{"compound": "Sr4AsI5", "space_group": "P2/m", "system": "(001) surface", "method": "r²SCAN+rVV10", "semilocal ionisation energy [eV]": 5.47, "semilocal electron affinity [eV]": 3.46}
{"compound": "BeAu2O3(OH)F", "space_group": "No. 11", "system": "(001) surface", "method": "r²SCAN+rVV10", "semilocal ionisation energy [eV]": 8.58, "semilocal electron affinity [eV]": 6.86}
{"compound": "CaMg5Ni2O8", "space_group": "No. 139", "system": "(001) surface, against: Si", "method": "r²SCAN+U+rVV10", "remark": "from the mean of two faces 0.6 eV apart", "semilocal ionisation energy [eV]": 4.95, "semilocal electron affinity [eV]": 1.34}
{"compound": "BiInF8", "space_group": "No. 14", "system": "(100) surface", "method": "r²SCAN+rVV10", "semilocal ionisation energy [eV]": 11.00, "semilocal electron affinity [eV]": 7.59}
{"compound": "Li3Al2H9", "space_group": "P63/m", "system": "(10-10) surface", "method": "r²SCAN+rVV10", "semilocal ionisation energy [eV]": 5.26, "semilocal electron affinity [eV]": 1.46}
{"compound": "strontium metaborate", "space_group": "No. 60", "system": "(001) surface", "method": "r²SCAN+rVV10", "semilocal ionisation energy [eV]": 6.36, "semilocal electron affinity [eV]": 0.72}
{"compound": "Rb3Al2AsSe3", "space_group": "Pnma", "system": "(101) surface", "method": "r²SCAN+rVV10", "semilocal ionisation energy [eV]": 3.11, "semilocal electron affinity [eV]": 0.91}
{"compound": "HgCd2O2(OH)Cl", "space_group": "No. 12", "system": "(001) surface", "method": "r²SCAN+rVV10", "semilocal ionisation energy [eV]": 8.01, "semilocal electron affinity [eV]": 6.52}